First-principles data

According to phonons alone in r2SCAN, at 300 K, LiYCu$_{2}$Sb$_{2}$ in P$\bar{3}$m1 has a r2SCAN electron mean free path at room temperature of 18.9 nm. According to phonons alone in r2SCAN, at 300 K, BaZnInPb$_{2}$ in I4mm has a r2SCAN electron mean free path at room temperature of 11.0 nm. According to phonons alone in r2SCAN, at 300 K, CeCo2B2C in I4/mmm has a r2SCAN electron mean free path at room temperature of 7.7 nm. According to phonons alone in r2SCAN, at 300 K, TaBeB in I41md has a r2SCAN electron mean free path at room temperature of 73.1 nm. At the phonons alone in r2SCAN, at 300 K level, ThAl$_{2}$ in P6/mmm shows a r2SCAN electron mean free path at room temperature of 32.5 nm. At the phonons alone in r2SCAN, at 300 K level, NaOs$_{2}$P$_{2}$ in I4/mmm shows a r2SCAN electron mean free path at room temperature of 4.5 nm. According to phonons alone in r2SCAN, at 300 K, Zr3NiO in Cmcm has a r2SCAN electron mean free path at room temperature of 2.7 nm. According to phonons alone in r2SCAN, at 300 K, ThScB$_{4}$ in P6/mmm has a r2SCAN electron mean free path at room temperature of 13.9 nm. According to phonons alone in r2SCAN, at 300 K, LaRh$_{2}$Si$_{2}$ in I4/mmm has a r2SCAN electron mean free path at room temperature of 8.1 nm. According to phonons alone in r2SCAN, at 300 K, Pd$_{2}$ZnAl in P4/mmm has a r2SCAN electron mean free path at room temperature of 11.1 nm. According to phonons alone in r2SCAN, at 300 K, LiMg$_{2}$Ga in Fm$\bar{3}$m has a r2SCAN electron mean free path at room temperature of 10.8 nm. According to phonons alone in r2SCAN, at 300 K, Sc2TiB4H2 in R-3m has a r2SCAN electron mean free path at room temperature of 7.9 nm. According to phonons alone in r2SCAN, at 300 K, Pd$_{3}$Be$_{5}$ in P4/mmm has a r2SCAN electron mean free path at room temperature of 9.4 nm. At the phonons alone in r2SCAN, at 300 K level, CsCl-type MgRh in Pm-3m shows a r2SCAN electron mean free path at room temperature of 18.1 nm. At the phonons alone in r2SCAN, at 300 K level, LiPt$_{2}$Zn in I4/mmm shows a r2SCAN electron mean free path at room temperature of 23.1 nm. According to phonons alone in r2SCAN, at 300 K, A15 Nb$_{3}$Os has a r2SCAN electron mean free path at room temperature of 5.0 nm. At the phonons alone in r2SCAN, at 300 K level, La3AlCl3 in Pm-3m shows a r2SCAN electron mean free path at room temperature of 15.8 nm. According to phonons alone in r2SCAN, at 300 K, LaIr$_{2}$B$_{2}$C in I4/mmm has a r2SCAN electron mean free path at room temperature of 8.9 nm. At the phonons alone in r2SCAN, at 300 K level, La$_{2}$PBr$_{2}$ in P$\bar{3}$m1 shows a r2SCAN electron mean free path at room temperature of 6.9 nm. According to phonons alone in r2SCAN, at 300 K, HfCu in P4/nmm has a r2SCAN electron mean free path at room temperature of 6.9 nm. According to phonons alone in r2SCAN, at 300 K, LiMgCuBe3 in R3m has a r2SCAN electron mean free path at room temperature of 17.2 nm. At the phonons alone in r2SCAN, at 300 K level, LiAl$_{3}$ in P4/mmm shows a r2SCAN electron mean free path at room temperature of 14.9 nm. At the phonons alone in r2SCAN, at 300 K level, NaHg3 in Pm-3m shows a r2SCAN electron mean free path at room temperature of 7.1 nm. According to phonons alone in r2SCAN, at 300 K, Sc$_{2}$BC$_{2}$ in I4/mmm has a r2SCAN electron mean free path at room temperature of 8.0 nm.